At the rev-vdW-DF2 level, Pt3SSe5 (P3m1, No. 156) shows a density of 9.318 g/cm^3, a mean nearest-neighbour (NN) spacing of 2.516 Å, a lattice constant a of 3.755 Å, a lattice parameter c of 14.78 Å and an average distance from the Pt site to its 6 nearest neighbors of 2.519 Å. According to PBE, Co2Ni6Si3Ge (P3m1, No. 156) has an electronic density of states near the Fermi level (within about 0.4 eV) of 0.636 states/eV per atom. At the r2SCAN level, Nb5CN4 (R-3m, No. 166) shows an electronic density of states near the Fermi level (within about 0.2 eV) of 0.398 states/eV per atom. At the PBE level, ScYO3 (P3m1, No. 156) shows a mean atomic volume of 12.6 Å³ per atom. According to r2SCAN, a two-dimensional (2D) nanosheet of CuZn2I6 has a valence band maximum below the vacuum level of 5.71 eV. According to EAM (force field), Co3Ni4Cu3 (P3m1, No. 156) (-2% biaxial strain parallel to (0001)) has a strain energy per atom of 10.67 meV/atom and a mean in-plane normal stress in the tension-positive convention of -7.962 GPa. At the PBEsol level, Be2MgZn2O5 (Cm) (+1.5% biaxial strain in the (001) plane) shows a theoretical minimum direct band gap of 2.310 eV. According to LDA, HgZnSTe (R3m, No. 160) (remark: without LO-TO splitting) has an ω_max(Γ) of 332 1/cm. According to PET-MAD-S 1.6 (machine-learned potential), a sheet of SnZnSSe (-2% uniaxial strain in its plane, at right angles to a shortest lattice vector) (remark: doubtful: it relaxed to a cell whose proportions differ from the given one's by over 8%) has a strain energy per atom of 0.256 meV/atom and a uniaxial stress as force per unit width (positive for tension) of -0.090 N/m. According to LDA, TiSn3S4Se4 (C2/m) (+1% biaxial strain in the (010) plane) has a mean atomic volume of 23.5 Å³ per atom. At the LDA level, Ge4SSe2Te (Pm, No. 6) (+1% biaxial strain parallel to (001)) shows a theoretical minimum direct band gap of 0.693 eV. At the PBE+U level, LiPd2CrO4 (Pmmn) shows a maximum local spin moment of 3.040 μ_B.